First-principles data

GeF4 [I-43m] (at 2 GPa) was studied in HSE06+BSE, where its lowest direct exciton binding energy equals 3.094 eV, its energy of the first bright exciton equals 5.765 eV, its E_onset (α = 10 μm⁻¹) equals 5.553 eV, its reflectance R at λ = 589 nm equals 3.649 % and its refractive index at 589 nm equals 1.472.
LuTaO4 [No. 88] (20 GPa) was studied in HSE06+BSE (remark: doubtful), where its lowest direct exciton binding energy equals 0.615 eV, its energy of the first bright exciton equals 5.609 eV and its refractive index n at 589 nm with electron-hole interaction equals 2.239.
Within HSE06+BSE, In2HfCl6 [P-3m1] is found to have a lowest direct exciton binding energy of 0.672 eV, an energy of the first bright exciton of 3.543 eV and a refractive index n at 589 nm with electron-hole interaction of 2.309.
Within HSE06+BSE, C6H12N3OP [No. 160] (2 GPa) is found to have a lowest direct exciton binding energy of 1.276 eV, an energy of the first bright exciton of 4.981 eV and a refractive index n at 589 nm with electron-hole interaction of 1.803.
Within HSE06+BSE, LiBrF6 [No. 166] is found to have a lowest direct exciton binding energy of 2.493 eV and an energy of the first bright exciton of 2.482 eV.
Sr2Zr3O8 [C2/m] was studied in G0W0+BSE, where its lowest direct exciton binding energy equals 1.069 eV, its energy of the first bright exciton equals 5.055 eV and its refractive index n at 589 nm with electron-hole interaction equals 1.947.
LaHAt2 [No. 160] (same cell size and shape as LaFAt2) was studied in HSE06+BSE (remark: doubtful), where its lowest direct exciton binding energy equals 0.442 eV and its refractive index n at 589 nm with electron-hole interaction equals 2.539.
NaLaZr2O6 [R3] (-2.25% uniaxial strain along [1-100]) was studied in HSE06+BSE (remark: doubtful), where its lowest direct exciton binding energy equals 0.637 eV, its energy of the first bright exciton equals 5.057 eV and its refractive index n at 589 nm with electron-hole interaction equals 2.174.